Simulation summary

Q: What does HSE06 give for Cl6 K1 Na1 Pu1 (space group Cm)?
A: The net magnetic moment μ is 0.4 Bohr magnetons per atom.

Task: estimate the PBEsol result for the (100) surface of ScFe4As2 (space group P42/mnm) (3.5 Å film).
Answer: net magnetic moment μ 1.1 Bohr magnetons per atom

Q: What does PBEsol+SOC give for Cl1 Eu1 O3 Ti1 (space group C2/m)?
A: The net magnetic moment μ is 1.0 Bohr magnetons per atom.

Task: estimate the r2SCAN+D3(BJ)-ATM result for CuC₄N₂H₄Cl₂ (space group C2/m).
Answer: net magnetic moment μ 0.1 Bohr magnetons per atom

Task: estimate the PBEsol result for a (110)-oriented Au3 V2 surface (space group P4/nmm) (slab thickness = 4.6 Å) (remark: not the ground state; doubtful: the cells may be in different spin or electronic states, so their differences needn't come from the stated change).
Answer: net magnetic moment μ 0.5 Bohr magnetons per atom

Task: estimate the r2SCAN result for a thin film exposing the (11-20) face of Mn3 N1 (thickness ≈ 8 Å, Fe substituted for the outermost Mn) (remark: doubtful).
Answer: net magnetic moment μ 1.1 Bohr magnetons per atom

Q: What does r2SCAN+rVV10 give for a (010)-oriented Co6 Fe1 Mn5 surface (space group Cmmm) (slab thickness = 6.0 Å)?
A: The net magnetic moment μ is 2.7 Bohr magnetons per atom.

Task: estimate the PBEsol result for a (100)-oriented Fe2 Pt2 V1 surface (space group C2/m) (slab thickness = 8.9 Å) (remark: doubtful).
Answer: net magnetic moment μ 0.8 Bohr magnetons per atom

Q: What does M06-SX give for Cs2CuMnI3Cl3 (space group Fmm2)?
A: The net magnetic moment μ is 0.4 Bohr magnetons per atom.

Q: What does PBEsol give for Ca1 Co2 P2 (space group I4/mmm)?
A: The net magnetic moment μ is 0.2 Bohr magnetons per atom.

Task: estimate the HSE06 result for a (100)-oriented Ir2 Si2 Tb1 surface (space group I4/mmm) (slab thickness = 8.1 Å).
Answer: net magnetic moment μ 1.3 Bohr magnetons per atom

Task: estimate the revTPSS result for Co3 Mn4 Ni1 (space group Im-3m).
Answer: net magnetic moment μ 2.1 Bohr magnetons per atom

Q: What does LDA give for Ba1 F6 Ni1 Sr1 (space group P3m1)?
A: The net magnetic moment μ is 0.2 Bohr magnetons per atom.

Task: estimate the HSE06 result for a (100)-oriented Co2 Cu1 Ni1 surface (space group I-4m2) (slab thickness = 5.3 Å).
Answer: net magnetic moment μ 1.2 Bohr magnetons per atom

Task: estimate the r2SCAN+D3(BJ) result for Se8 Sn3 V1 (space group P-3m1).
Answer: net magnetic moment μ 0.1 Bohr magnetons per atom

Task: estimate the LDA+SOC result for Ge2 Mn1 Pd1 Sr1 (space group I-4m2).
Answer: net magnetic moment μ 0.6 Bohr magnetons per atom

Task: estimate the PBEsol result for Ag3 Ti2 (space group I4/mmm).
Answer: net magnetic moment μ 0.3 Bohr magnetons per atom

Task: estimate the HSE06 result for TmNi2P2 (space group I4/mmm).
Answer: net magnetic moment μ 0.3 Bohr magnetons per atom

Q: What does BEEF-vdW give for Fe3 V3 W2 Zr4 (space group R-3m)?
A: The net magnetic moment μ is 0.3 Bohr magnetons per atom.

Task: estimate the r2SCAN result for Co3 Ge2 Ru3 Si1 (space group P-62m).
Answer: net magnetic moment μ 0.8 Bohr magnetons per atom

Q: What does mBEEF give for the (11-20) surface of KCrS2 (space group P-3m1) (7.2 Å film)?
A: The net magnetic moment μ is 0.8 Bohr magnetons per atom.

Q: What does PBEsol give for the (001) surface of Co4InO8 (space group F-43m) (4.1 Å film)?
A: The net magnetic moment μ is 0.1 Bohr magnetons per atom.

Task: estimate the r2SCAN result for MnFe2Ni (space group P-6m2).
Answer: net magnetic moment μ 2.5 Bohr magnetons per atom

Task: estimate the HSE06 result for the (11-20) surface of Ru2NiCu5 (space group P3m1) (3.9 Å film).
Answer: net magnetic moment μ 0.5 Bohr magnetons per atom